formula; symmetry; system; method; remark; result
BN; No. 216; chromium substituting for boron (Cr_{B}), charge -2, spin 5/2, about Td symmetry, nucleus: B with 4 N at 1.55 to 1.57 Å, 4.41 Å from the atom with the most spin, mean of 12 alike; HSE06; -; "CQ(¹¹B) -0.25 MHz; nuclear quadrupole coupling asymmetry η 0.03; Voronoi atomic spin population ρ 0.005 electrons; local p-channel spin population (PAW-sphere projection) 0.002 electrons"
α-cristobalite SiO2(101) surface with 4.9 single silanol groups/nm²; -; "reaction O-Ta(NMe2)2(OH)2* + H2O → O-Ta(NMe2)(OH)3* + HNMe2 (co-reactant's ligand exchange; following O-H* + Ta(NMe2)5 → O-Ta(NMe2)4* + HNMe2 and then O-Ta(NMe2)4* + H2O → O-Ta(NMe2)3(OH)* + HNMe2 and then O-Ta(NMe2)3(OH)* + H2O → O-Ta(NMe2)2(OH)2* + HNMe2; the grafted Ta is bonded to one O and one OH of the surface), 1.63 nm² cell"; HSE06-D3(BJ)//r²SCAN+rVV10; -; "computed electronic gap of the thin slab model with its surface states prior to the reaction step 4.58 eV; energy of the slab's highest occupied state with respect to vacuum prior to reaction -6.19 eV; energy of the slab's lowest unoccupied state relative to the vacuum level before reaction -1.60 eV; computed HOMO–LUMO gap of the thin slab at the TS (including surface states) 4.21 eV; computed final-state band gap Eg of the thin slab (with surface states, without any gas-phase product) 4.55 eV; highest occupied level of the slab relative to the vacuum level after the reaction and removal of any gaseous product -6.45 eV"
B grain boundary diffusion along the Σ9 (114)[1-10] symmetric tilt boundary in fcc Rh; -; -; RPBE; the same calculation in r2SCAN missed its lab check; segregation energy relative to the most stable site in bulk Rh (negative = favourable) -0.52 eV
La atom inserted into amorphous W4N; -; relaxed from the largest voids, mean over sites; r2SCAN; "not checked against measurements; a learned potential made the glass"; E_sol (ref. bulk La) 1.84 eV
Ca-substituted polar orthorhombic HfO2 with Ca on 6.25% of cation sites and 3.12% of the O sites vacant to compensate it; -; (111) film at 0% biaxial strain, one quasi-random Hf30Ca2O62 cell, uniform polarization reversal with oxygen crossing the cation planes, through Pbcm; r²SCAN+rVV10; not checked against measurements; "switching barrier Eb 157.1 meV per formula unit; energy difference between the reversed and initial states at fixed dopant positions 0.0 meV per formula unit; half of the polarisation reversal 2P_s along the c-axis 64.8 μC/cm²; OOP spontaneous polarization 37.6 μC/cm²"
Si(100)-2×1 saturated with coadsorbed NH2 and H (one pair per dimer, all NH2 on one side of the row); -; "reaction N-H* + Si2Cl6 → N-Si(SiCl3)Cl2* + HCl (first ligand exchange; SiCl3 = trichlorosilyl), 1.18 nm² cell"; HSE06-D3(BJ)//r²SCAN+rVV10; r2SCAN+rVV10 missed its lab check on barriers; "TS energy relative to isolated reactants -0.50 eV; reverse energy barrier from the product state before desorption 0.74 eV"
Ge4SeS3; No. 2; platinum at an interstitial site (Pt_{i}), an ordered alloy, in the growth that favours it most, with chemical potentials relative to the elements of -1.48 eV for Pt; r²SCAN+rVV10 with HSE06 band edges; "a lower state may be missing; not checked against measurements"; "formation energy in the +2 charge state with the Fermi level at the valence band maximum 1.20 eV; formation energy in the +1 charge state with the Fermi level at the valence band maximum 1.74 eV; formation energy in the 0 charge state with the Fermi level at the valence band maximum 1.78 eV; defect formation energy with EF halfway between the VBM and CBM 1.78 eV"
O interstitial at the a-SiO2/a-InGaZnO4 interface, structural model 2; -; 6.3 Å into the amorphous InGaZnO4 from interface 2, bonded to 1 Ga + 1 In + 1 Zn at charge +2, bonded to 1 Ga + 1 In + 1 Zn at charge -2; HSE06; "one site in one model; shallow levels aren't counted; the defect moves or rebonds away from this site; its depth differs with its charge"; "stable defect charge at EF − EV = 0, with EV that of a-InGaZnO4 2 e; q at EF = E_CBM of amorphous InGaZnO4 -2 e"